HISS gives interstitial N in 3C-SiC (space group F-43m) (net spin 1 μB at charge +2 and 0 μB at charge +1) (remark: the spin is unsure; such values missed their lab check) a vertical PL energy, conduction band electron captured by the defect at q = +2 of 1.57 eV, a vertical optical ionization energy, electron to the conduction band, initial charge state +1 of 2.75 eV and a vertical photoionization energy for hole emission from charge state +2 of 1.19 eV.
DD-r2SCAN predicts that W incorporated on the Hf sublattice adjacent to an O vacancy defect in monoclinic hafnium(IV) oxide (O site type: 3 × Hf at mean 2.08 Å, spin polarization 2 μB at q = -2 and 1 μB at q = -3) (remark: the spin is unsure; such values missed their lab check) has a vertical PL energy, conduction band electron captured by the defect at q = -2 of 0.20 eV and a vertical optical ionization energy, electron to the conduction band, initial charge state -3 of 1.82 eV.
HSE06 hybrid DFT gives W on In's site next to a vacancy of Ga in InGaZnO4 (space group P2/m) (with its cations ordered, on the In site with 6 O neighbours at a mean 2.19 Å, net spin 2 μB at charge +2 and 1 μB at charge +1) (remark: such energies were too low in their lab check) a vertical PL energy, conduction band electron captured by the defect at q = +2 of 1.17 eV and a vertical photoionization energy for hole emission from charge state +2 of 1.85 eV.